Calculated properties

formula, space group, functional, remark, net magnetization [μ_B/atom], experiment
ZrCuSb2, Pmmn, r2SCAN, -, 0.0, -
Ag9Au2Sb, C2/m, r2SCAN, -, 0.0, -
ordered ZnTe0.5Se0.5, R3m, HSE06+D3, -, 0.0, -
Mg4Te3S, Pmm2, HSEsol, -, 0.0, -
Sr6LaCuNi4Te4O24, P-1, r²SCAN+U, -, 0.0, -
Ba3AlHO4, Pnma, r²SCAN+rVV10, -, 0.0, -
CoAuO2, P63/mmc, r2SCAN, -, 0.0, -
Ag5Fe4Ga3Se12, C2, r2SCAN, -, 0.0, -
RbBa3Hf3O8F3, P4/nmm, r²SCAN+rVV10, -, 0.0, -
Ni8Zn8B, I4/mmm, r2SCAN, -, 0.0, -
BiZn8Co15S32, R-3m, r2SCAN, -, 0.0, -
full-Heusler Fe2MnSi, -, OFR2, -, 0.0, "saturation moment per atom 0.44 μB (L21, spontaneous magnetisation at 4.2 or 5 K)"
CuGa7Ti8O28, P1, HSE06, -, 0.0, -
CaTb3Y12N16, Im-3m, r2SCAN, 4f moments left out, 0.0, -
Ga6Te5Se, P-62m, r²SCAN+rVV10, -, 0.0, -
V2W7N10, Pmm2, r2SCAN, the magnetic order is undecided, 0.1, -
vanadium(IV) sulfide (VS2), R3, r²SCAN+rVV10, the magnetic order is undecided, 0.0, -
RaLa3Ga4, Pmmn, r²SCAN+rVV10, the magnetic order is undecided, 0.1, -
Co2GeAs3, P21, r2SCAN, the magnetic order is undecided, 0.0, -
K15NaZn8Ge8O31(O2), P1, r2SCAN, -, 0.0, -
X2 phase yttrium oxyorthosilicate, -, HSE06, -, 0.0, -
KSn2I4Br, Cmcm, r2SCAN, -, 0.0, -
MnHfO3, R-3, r2SCAN, -, 0.0, -
MgCdAlSi2N5, P1, HSE06, -, 0.0, -